crystal & symmetry & theory & Debye temperature from elastic constants [K] \\
\hline
CuPt-type InGaP2 & - & PBEsol & 348.2 \\
Nb2SiN & P4/mmm & PBEsol & 532.9 \\
YLuO3 & P3m1 & AM05 & 342.7 \\
ScInAlN3 & P3m1 & PBE & 665.1 \\